{"compound": "Mo₂WNbGe₈", "space_group": "Pmmm, orthorhombic", "system": "-1% uniaxial strain along [100]", "method": "PBE", "density of states within about 0.4 eV of the Fermi level [states/eV per atom]": 0.312, "energy relative to the unstrained cell [meV/atom]": 0.969, "uniaxial stress, positive in tension [GPa]": -2.061}